First-principles data

Compound & Symmetry & System & Functional & Remark & Result \\
\hline
Hf$_{2}$SSe$_{3}$ & - & sheet & GGA-PBEsol & - & direction-averaged hole mass m$_{h}$ (harmonic mean) 0.189 m_e \\
Ge$_{5}$Se$_{2}$SnTe$_{4}$ & Cm & - & AM05 & - & direction-averaged hole mass m$_{h}$ (harmonic mean) 0.223 m_e \\
GeO$_{4}$Si & P6$_{3}$ & (0001) plane strained biaxially by -1% & GGA-PBE & - & direction-averaged hole mass m$_{h}$ (harmonic mean) 2.158 m_e; elastic strain energy 0.873 meV/atom; half-trace of the in-plane stress tensor (compression negative) -0.728 GPa \\
Cd$_{3}$Mg$_{4}$O$_{7}$ & Imm2 & under uniaxial strain of +0.5% in the [010] direction & r²SCAN & - & direction-averaged hole mass m$_{h}$ (harmonic mean) 1.514 m_e; elastic strain energy 0.088 meV/atom; applied uniaxial stress (σ > 0 for tension) 0.486 GPa \\
K$_{2}$NbO$_{6}$Ta & R3m & - & RPBE & doubtful & direction-averaged hole mass m$_{h}$ (harmonic mean) 1.717 m_e \\
KRbCd2F6 & Fm-3m & - & rSCAN & doubtful & direction-averaged hole mass m$_{h}$ (harmonic mean) 1.006 m_e \\
Na3AsSe4 & P-421c & - & GGA-PBEsol & - & direction-averaged hole mass m$_{h}$ (harmonic mean) 0.731 m_e \\
silicon dioxide & P6$_{2}$22 & +1.5% axial strain along [1$\bar{1}$00] at fixed cross-section & GLLB-SC & doubtful & direction-averaged hole mass m$_{h}$ (harmonic mean) 2.984 m_e \\
HfS$_{8}$Sn$_{2}$Zr & Pm & (001) plane strained biaxially by +1% & r2SCAN+D3(BJ) & - & direction-averaged hole mass m$_{h}$ (harmonic mean) 0.638 m_e \\
GaInSSe & R3m & - & PBE+D3(BJ) & - & direction-averaged hole mass m$_{h}$ (harmonic mean) 0.247 m_e; G$_{Hill}$ 18.35 GPa; Young's modulus E in the Hill approximation 45.85 GPa; elastic constant C$_{11}$ 83.57 GPa; elastic constant C$_{12}$ 23.85 GPa \\
orthorhombic zinc silicon nitride & - & -3% axial strain along [001] at fixed cross-section & GLLB-SC & - & direction-averaged hole mass m$_{h}$ (harmonic mean) 1.198 m_e \\
AlGa$_{3}$N$_{4}$ & Cm & - & r²SCAN & - & direction-averaged hole mass m$_{h}$ (harmonic mean) 0.519 m_e \\